First-principles data

Crystal & Case & Functional & Remark & Result \\
\hline
amorphous oxide of In and Zn in the atomic ratio 5:1 & In atom (neighbours O at 2.13, 2.15, 2.15 and 2.19 Å; H at 2.01 Å; nearest metal Zn at 3.01 Å; 1.67 Å from the defect) at an O vacancy holding one H (charge -1; as H on metal; the missing O was bonded to 3 In; nearest metals In at 1.7 Å, In at 2.0 Å, In at 2.3 Å, In at 2.9 Å and Zn at 3.4 Å) & HSE06 on r2SCAN geometries & such values missed their lab check, which had only other elements; a learned potential made the glass; the structure isn't a minimum in HSE06; it may ionize in a larger cell; metals trap two of the electrons, and in HSE06 such forms are almost never as stable as charge +1 & ¹¹⁵In C_Q 345 MHz; quadrupolar asymmetry parameter ηQ 0.26 \\
non-crystalline In–Ga–Zn oxide with [In]:[Ga]:[Zn] = 10:1:1 & In atom (bonded to 6 O at 2.12 to 2.43 Å), pristine, quenched model 5 & r2SCAN with semicore states & such values missed their lab check, which had only other elements; a learned potential made the glass; the sign means little, as η is near 1 & ¹¹⁵In C_Q -214 MHz \\
amorphous In-Ga-Zn oxide (In:Ga:Zn = 2:3:1) & In atom (bonded to 5 O; 3.81 Å from the defect) at interstitial H (charge +1; as a hydroxyl; nearest metals Ga at 2.3 Å, Zn at 2.5 Å, In at 2.6 Å, Ga at 3.0 Å and In at 3.2 Å) & HSE06 on r2SCAN geometries & such values missed their lab check, which had only other elements; a learned potential made the glass & ¹¹⁵In C_Q 314 MHz \\
non-crystalline In–Ga–Zn oxide with [In]:[Ga]:[Zn] = 3:2:1 & In atom (bonded to 5 O; 3.17 Å from the defect) at interstitial H (charge -1; as a hydroxyl; nearest metals Ga at 2.4 Å, In at 2.8 Å, In at 3.0 Å, In at 3.2 Å and Ga at 3.2 Å) & DFT-r2SCAN & such values missed their lab check, which had only other elements; a learned potential made the glass; it may ionize in a larger cell; metals trap two of the electrons, and in HSE06 such forms are almost never as stable as charge +1; includes a lasting rearrangement of the glass & ¹¹⁵In C_Q 204 MHz; quadrupolar asymmetry parameter ηQ 0.75 \\